Simulation summary

1. inverse perovskite Ti3InN, silicon replacing titanium, 1/24 substitution: DFT-r2SCAN (remark: doubtful: the moment doesn't fit the electron count, so bands are partly filled on this k-mesh) net spin magnetization integrated over the cell 7.336 Bohr magnetons, largest atomic spin magnetic moment 0.489 Bohr magnetons
2. trigonal Li6NCl3 (P-3m1, trigonal), sulfur replacing chlorine (site 1 of 2), 1/12 substitution: DFT (LDA) (remark: doubtful: the moment doesn't fit the electron count, so bands are partly filled on this k-mesh) net spin magnetization integrated over the cell 0.557 Bohr magnetons, largest atomic spin magnetic moment 0.048 Bohr magnetons
3. 2H-CrS2 (P63/mmc), Al substituting for Cr, 1 in 8: r2SCAN+rVV10 (remark: doubtful: it relaxed to a cell whose proportions differ from the given one's by over 8%) net spin magnetization integrated over the cell 13.44 Bohr magnetons, largest atomic spin magnetic moment 2.308 Bohr magnetons
4. kononovite (NaMgSO4F), neutral magnesium-on-sulfur antisite, 32-site supercell: DFT-r2SCAN net spin magnetization integrated over the cell 2 Bohr magnetons, largest atomic spin magnetic moment 0.640 Bohr magnetons, median energy of optical transitions 10.76 eV
5. monoclinic SrAlSiN3 (P2_1, monoclinic), neutral silicon vacancy, 48-site supercell: GAM (remark: doubtful: the moment doesn't fit the electron count, so bands are partly filled on this k-mesh) net spin magnetization integrated over the cell 3.892 Bohr magnetons, largest atomic spin magnetic moment 0.644 Bohr magnetons
6. orthorhombic Rb4KF5 (Immm, orthorhombic), neutral fluorine vacancy (site 1 of 3), 30-site supercell: DFT-r2SCAN net spin magnetization integrated over the cell 1 Bohr magnetons, largest atomic spin magnetic moment 0.022 Bohr magnetons
7. trigonal CdHgTe2 (P3m1, trigonal), bismuth replacing tellurium (site 4 of 6), 1/24 substitution: r2SCAN+D3(BJ) (remark: doubtful: the moment doesn't fit the electron count, so bands are partly filled on this k-mesh) net spin magnetization integrated over the cell 0.555 Bohr magnetons, largest atomic spin magnetic moment 0.120 Bohr magnetons
8. orthorhombic MgY2S4 (Cmc2_1, orthorhombic), neutral yttrium vacancy (6-fold site), 28-site supercell: DFT-r2SCAN (remark: doubtful: the moment doesn't fit the electron count, so bands are partly filled on this k-mesh) net spin magnetization integrated over the cell 2.068 Bohr magnetons, largest atomic spin magnetic moment 0.420 Bohr magnetons
9. trigonal Na3Ba3SbBi2 (P31m, trigonal), lutetium replacing barium, 1/9 substitution: DD-RSH-CAM (remark: doubtful) net spin magnetization integrated over the cell 1 Bohr magnetons
10. orthorhombic Al2NP (Pmn2_1, orthorhombic), neutral interstitial hydrogen atom, 32-site supercell: DFT (LDA) (remark: doubtful: the moment doesn't fit the electron count, so bands are partly filled on this k-mesh) net spin magnetization integrated over the cell 0.556 Bohr magnetons, largest atomic spin magnetic moment 0.052 Bohr magnetons
11. HfTi2VO8 (Cm), neutral O vacancy (site 3 of 8), 36-atom cell: SOGGA11 net spin magnetization integrated over the cell 5 Bohr magnetons, largest atomic spin magnetic moment 1.526 Bohr magnetons
12. cubic MgLa4Ru (F-43m, cubic), manganese replacing ruthenium, 1/4 substitution: DFT-PBEsol (remark: doubtful) net spin magnetization integrated over the cell 0.222 Bohr magnetons, largest atomic spin magnetic moment 0.099 Bohr magnetons